Within harmonic transition-state theory on RPBE//rev-vdW-DF2, the reaction HCOOH* → HCO* + OH* on Ru(0001) precovered with 1.9 chd per nm² (1.59 nm² cell, chd: 1,3-cyclohexadiene) is found to have a log10(kf/s⁻¹) at 200 °C of 7.0, a log10(kf/s⁻¹) at 300 °C of 8.0 and a log10(kf/s⁻¹) at 400 °C of 8.6.

Within binary-encounter-Bethe (BEB) theory on G0W0 levels//ωB97X-D3(BJ), gaseous SiMe2(OMe) (name: methoxodimethylsilicon) (remark: not checked against measurements) is found to have a Maxwellian-averaged ionization rate coefficient at an electron temperature of 2 eV of 5.4e-16 m³/s, a Maxwellian-averaged ionization rate coefficient at an electron temperature of 3 eV of 3.5e-15 m³/s, a Maxwellian-averaged ionization rate coefficient at an electron temperature of 5 eV of 2.1e-14 m³/s and a Maxwellian-averaged ionization rate coefficient at an electron temperature of 10 eV of 1e-13 m³/s.